Simulation summary

- N(CH₃)₂ adsorbed on the Rh(111) surface precovered with 6.0 × 10^14 N atoms/cm², 1.01 nm² cell: r²SCAN+rVV10//rev-vdW-DF2 (remark: the same calculation in rev-vdW-DF2 missed its lab check on clean surfaces; the layer has a lower arrangement that the search missed; the slab's lower magnetic state isn't used) energy of formation from CH₄(g), NH₃(g) and H₂(g) 1.70 eV, weakening of adsorption relative to the clean surface (positive if weaker) 0.52 eV
- CH3CO adsorbed on Ru(0001): RPBE//rev-vdW-DF2 (remark: the same calculation in rev-vdW-DF2 missed its lab check) energy of formation from CH₄(g), H₂O(g) and H₂(g) 2.30 eV
- cyclo[C(C)CCHCHCHCH] adsorbed on Mo(110) precovered with 10.7 O per nm², 1.12 nm² cell: RPBE//rev-vdW-DF2 (remark: the same calculation in rev-vdW-DF2 missed its lab check on clean surfaces; the layer has a lower arrangement that the search missed) ΔEf [CH₄(g)/H₂(g) reference] 9.66 eV, weakening of adsorption relative to the clean surface (positive if weaker) 1.21 eV
- CCHO adsorbed on Ir(211): rev-vdW-DF2 (remark: this method missed its lab check) energy of formation from CH₄(g), H₂O(g) and H₂(g) 2.06 eV